Simulation summary

amorphous In-Ga-Zn-O (In:Ga:Zn = 4:1:1), In atom (bonded to 6 O; 3.79 Å from the defect) at an O vacancy (charge 0; the missing O was bonded to 3 In; nearest metals In at 1.5 Å, In at 2.3 Å, In at 2.8 Å, In at 3.8 Å and In at 3.9 Å) by r2SCAN meta-GGA (remark: not checked against measurements; a learned potential made the glass; includes a lasting rearrangement of the glass; with the core hole its sign may differ) → In 1s binding energy shift in the initial-state approximation, relative to the In mean in the pristine film -0.62 eV, initial-state In 1s core-level shift (CLS) from the same atom's binding energy in the pristine structure -0.10 eV
amorphous In-Ga-Zn oxide (In:Ga:Zn = 3:2:1), In atom (bonded to 5 O; 3.00 Å from the defect) at interstitial H (charge -1; as H on metal; nearest metals Ga at 1.6 Å, Ga at 2.9 Å, In at 3.0 Å, Zn at 3.5 Å and Ga at 3.5 Å) by r2SCAN meta-GGA (remark: not checked against measurements; a learned potential made the glass; usually not the lowest form at this charge; without the cell's charged background, about 0.2 eV higher per unit of positive charge; with the core hole its sign may differ) → In 1s binding energy shift in the initial-state approximation, relative to the In mean in the pristine film -0.16 eV, initial-state In 1s core-level shift (CLS) from the same atom's binding energy in the pristine structure 0.01 eV
amorphous indium-gallium oxide (1:2 In:Ga), In atom (bonded to 6 O; 3.83 Å from the defect) at interstitial H (charge -1; as H on metal; nearest metals In at 1.7 Å, In at 2.3 Å, Ga at 3.0 Å, In at 3.1 Å and Ga at 3.1 Å) by r2SCAN meta-GGA (remark: not checked against measurements; a learned potential made the glass; usually not the lowest form at this charge; without the cell's charged background, about 0.2 eV higher per unit of positive charge; with the core hole its sign may differ) → In 1s binding energy shift in the initial-state approximation, relative to the In mean in the pristine film 0.03 eV, initial-state In 1s core-level shift (CLS) from the same atom's binding energy in the pristine structure 0.20 eV
amorphous In-Ga-Zn-O (In:Ga:Zn = 5:1:3), In atom (bonded to 6 O; 3.61 Å from the defect) at interstitial H (charge +1; as a hydroxyl; nearest metals Zn at 2.6 Å, In at 2.6 Å, In at 2.7 Å, In at 2.7 Å and In at 2.8 Å) by r2SCAN meta-GGA (remark: not checked against measurements; a learned potential made the glass; without the cell's charged background, about 0.2 eV higher per unit of positive charge; with the core hole its sign may differ) → In 1s binding energy shift in the initial-state approximation, relative to the In mean in the pristine film 0.03 eV, initial-state In 1s core-level shift (CLS) from the same atom's binding energy in the pristine structure -0.07 eV
amorphous In-Ga-Zn-O (In:Ga:Zn = 5:1:6), In atom (bonded to 6 O; 3.90 Å from the defect) at an O vacancy holding one H (charge -1; as H on metal; the missing O was bonded to 1 In and 2 Zn; nearest metals Zn at 1.9 Å, Zn at 2.0 Å, In at 2.4 Å, In at 2.7 Å and Zn at 2.8 Å) by r2SCAN meta-GGA (remark: not checked against measurements; a learned potential made the glass; metals trap two of the electrons, and in HSE06 such forms are almost never as stable as charge +1; without the cell's charged background, about 0.2 eV higher per unit of positive charge; with the core hole its sign may differ) → In 1s binding energy shift in the initial-state approximation, relative to the In mean in the pristine film -0.45 eV, initial-state In 1s core-level shift (CLS) from the same atom's binding energy in the pristine structure -0.06 eV
amorphous indium-zinc oxide (2:1 In:Zn), In atom (bonded to 6 O; 3.85 Å from the defect) at interstitial H (charge -1; as a hydroxyl; nearest metals In at 2.4 Å, In at 2.6 Å, Zn at 2.7 Å, Zn at 2.7 Å and In at 2.8 Å) by r2SCAN meta-GGA (remark: not checked against measurements; a learned potential made the glass; it may ionize in a larger cell; metals trap two of the electrons, and in HSE06 such forms are almost never as stable as charge +1; without the cell's charged background, about 0.2 eV higher per unit of positive charge; with the core hole its sign may differ) → In 1s binding energy shift in the initial-state approximation, relative to the In mean in the pristine film -0.67 eV, initial-state In 1s core-level shift (CLS) from the same atom's binding energy in the pristine structure 0.04 eV
amorphous In-Ga-Zn-O (In:Ga:Zn = 2:1:1), In atom (bonded to 5 O; 3.11 Å from the defect) at an O vacancy holding one H (charge +1; as H on metal; the missing O was bonded to 3 In; nearest metals In at 1.9 Å, In at 2.1 Å, In at 2.3 Å, In at 3.1 Å and Ga at 3.3 Å) by r2SCAN meta-GGA (remark: not checked against measurements; a learned potential made the glass; without the cell's charged background, about 0.2 eV higher per unit of positive charge; with the core hole its sign may differ) → In 1s binding energy shift in the initial-state approximation, relative to the In mean in the pristine film 0.37 eV, initial-state In 1s core-level shift (CLS) from the same atom's binding energy in the pristine structure 0.34 eV
amorphous In-Ga oxide (In:Ga = 2:1), In atom (with a share of the trapped electrons; neighbours O at 2.05, 2.09, 2.15 and 2.23 Å; nearest metal In at 2.91 Å; 2.16 Å from the defect) at an O vacancy with one H 2.6 Å away (charge -1; as H on metal; the missing O was bonded to 3 In and 1 Ga; the metals nearest to the vacant site are In at 1.7 Å, Ga at 2.2 Å, In at 2.2 Å, Ga at 2.5 Å and Ga at 3.5 Å) by r2SCAN meta-GGA (remark: not checked against measurements; a learned potential made the glass; metals trap two of the electrons, and in HSE06 such forms are almost never as stable as charge +1; without the cell's charged background, about 0.2 eV higher per unit of positive charge; with the core hole its sign may differ) → In 1s binding energy shift in the initial-state approximation, relative to the In mean in the pristine film 0.06 eV, initial-state In 1s core-level shift (CLS) from the same atom's binding energy in the pristine structure 0.73 eV
amorphous In-Ga-Zn-O (In:Ga:Zn = 3:1:1), In atom (bonded to 6 O; 3.48 Å from the defect) at an O vacancy holding one H (charge +1; as H on metal; the missing O was bonded to 2 In, 1 Ga and 1 Zn; nearest metals Ga at 1.8 Å, Zn at 2.3 Å, In at 2.6 Å, In at 2.9 Å and In at 3.1 Å) by r2SCAN meta-GGA (remark: not checked against measurements; a learned potential made the glass; without the cell's charged background, about 0.2 eV higher per unit of positive charge; with the core hole its sign may differ) → In 1s binding energy shift in the initial-state approximation, relative to the In mean in the pristine film -0.04 eV, initial-state In 1s core-level shift (CLS) from the same atom's binding energy in the pristine structure 0.16 eV
amorphous indium-zinc oxide (5:1 In:Zn), In atom (with a share of the trapped electrons; neighbours O at 2.13, 2.25, 2.26 and 2.40 Å; nearest metal In at 2.89 Å; 1.94 Å from the defect) at an O vacancy with one H 3.7 Å away (charge -1; as H on metal; the missing O was bonded to 3 In; the metals nearest to the vacant site are In at 1.9 Å, In at 2.0 Å, In at 2.4 Å, In at 2.7 Å and Zn at 4.0 Å) by r2SCAN meta-GGA (remark: not checked against measurements; a learned potential made the glass; the structure isn't a minimum in HSE06; it may ionize in a larger cell; metals trap two of the electrons, and in HSE06 such forms are almost never as stable as charge +1; without the cell's charged background, about 0.2 eV higher per unit of positive charge; with the core hole its sign may differ) → In 1s binding energy shift in the initial-state approximation, relative to the In mean in the pristine film 0.34 eV, initial-state In 1s core-level shift (CLS) from the same atom's binding energy in the pristine structure 0.33 eV
amorphous indium-zinc oxide (1:5 In:Zn), In atom (bonded to 5 O; 3.11 Å from the defect) at interstitial H (charge +1; as a hydroxyl; nearest metals Zn at 2.4 Å, Zn at 2.5 Å, Zn at 2.5 Å, Zn at 2.6 Å and Zn at 2.6 Å) by r2SCAN meta-GGA (remark: not checked against measurements; a learned potential made the glass; includes a lasting rearrangement of the glass; without the cell's charged background, about 0.2 eV higher per unit of positive charge; with the core hole its sign may differ) → In 1s binding energy shift in the initial-state approximation, relative to the In mean in the pristine film -0.36 eV, initial-state In 1s core-level shift (CLS) from the same atom's binding energy in the pristine structure -0.20 eV
amorphous In-Ga-Zn-O (In:Ga:Zn = 10:1:1), In atom (bonded to 6 O; to 5 O without the defect; 2.80 Å from the defect) at interstitial H (charge -1; as a hydroxyl; nearest metals In at 2.4 Å, In at 2.7 Å, In at 2.8 Å, Ga at 2.9 Å and In at 3.4 Å) by r2SCAN meta-GGA (remark: not checked against measurements; a learned potential made the glass; the structure isn't a minimum in HSE06; it may ionize in a larger cell; metals trap two of the electrons, and in HSE06 such forms are almost never as stable as charge +1; includes a lasting rearrangement of the glass; without the cell's charged background, about 0.2 eV higher per unit of positive charge; with the core hole its sign may differ) → In 1s binding energy shift in the initial-state approximation, relative to the In mean in the pristine film -0.38 eV, initial-state In 1s core-level shift (CLS) from the same atom's binding energy in the pristine structure 0.07 eV
amorphous indium-zinc oxide (1:2 In:Zn), In atom (bonded to 6 O; 2.61 Å from the defect) at interstitial H (charge -1; as a hydroxyl; nearest metals In at 2.4 Å, Zn at 2.5 Å, Zn at 2.5 Å, In at 2.6 Å and Zn at 3.4 Å) by r2SCAN meta-GGA (remark: not checked against measurements; a learned potential made the glass; it may ionize in a larger cell; metals trap two of the electrons, and in HSE06 such forms are almost never as stable as charge +1; without the cell's charged background, about 0.2 eV higher per unit of positive charge; with the core hole its sign may differ) → In 1s binding energy shift in the initial-state approximation, relative to the In mean in the pristine film -0.33 eV, initial-state In 1s core-level shift (CLS) from the same atom's binding energy in the pristine structure -0.02 eV
amorphous indium-gallium oxide (3:1 In:Ga), In atom (bonded to 5 O; 3.93 Å from the defect) at interstitial H (charge -1; as a hydroxyl; nearest metals In at 2.5 Å, In at 2.6 Å, In at 2.8 Å, In at 3.0 Å and In at 3.3 Å) by r2SCAN meta-GGA (remark: not checked against measurements; a learned potential made the glass; it may ionize in a larger cell; metals trap two of the electrons, and in HSE06 such forms are almost never as stable as charge +1; without the cell's charged background, about 0.2 eV higher per unit of positive charge; with the core hole its sign may differ) → In 1s binding energy shift in the initial-state approximation, relative to the In mean in the pristine film -0.10 eV, initial-state In 1s core-level shift (CLS) from the same atom's binding energy in the pristine structure -0.07 eV
amorphous In-Zn oxide (In:Zn = 1:1), In atom (bonded to 6 O; 3.73 Å from the defect) at an O vacancy with one H 2.2 Å away (charge -1; as H on metal; the missing O was bonded to 2 In and 1 Zn; the metals nearest to the vacant site are In at 1.6 Å, In at 1.8 Å, Zn at 2.3 Å, In at 3.2 Å and In at 3.3 Å) by r2SCAN meta-GGA (remark: not checked against measurements; a learned potential made the glass; the structure isn't a minimum in HSE06; it may ionize in a larger cell; metals trap two of the electrons, and in HSE06 such forms are almost never as stable as charge +1; without the cell's charged background, about 0.2 eV higher per unit of positive charge; with the core hole its sign may differ) → In 1s binding energy shift in the initial-state approximation, relative to the In mean in the pristine film -0.01 eV, initial-state In 1s core-level shift (CLS) from the same atom's binding energy in the pristine structure 0.28 eV
amorphous In2O3, In atom (bonded to 5 O and 1 H; to 6 O without the defect; 2.04 Å from the defect) at interstitial H (charge -1; as H on metal; nearest metals In at 1.9 Å, In at 2.0 Å, In at 2.8 Å, In at 3.0 Å and In at 3.3 Å) by r2SCAN meta-GGA (remark: not checked against measurements; a learned potential made the glass; usually not the lowest form at this charge; without the cell's charged background, about 0.2 eV higher per unit of positive charge; with the core hole its sign may differ) → In 1s binding energy shift in the initial-state approximation, relative to the In mean in the pristine film -0.16 eV, initial-state In 1s core-level shift (CLS) from the same atom's binding energy in the pristine structure 0.08 eV
InGaZnO4 (amorphous, quench rate = 3 K/ps), In atom (bonded to 6 O; 3.01 Å from the defect) at interstitial H (charge +1; as a hydroxyl; nearest metals Zn at 2.3 Å, Zn at 2.4 Å, Zn at 2.5 Å, Ga at 2.6 Å and In at 2.9 Å) by r2SCAN meta-GGA (remark: not checked against measurements; a learned potential made the glass; includes a lasting rearrangement of the glass; without the cell's charged background, about 0.2 eV higher per unit of positive charge; with the core hole its sign may differ) → In 1s binding energy shift in the initial-state approximation, relative to the In mean in the pristine film -0.23 eV, initial-state In 1s core-level shift (CLS) from the same atom's binding energy in the pristine structure -0.17 eV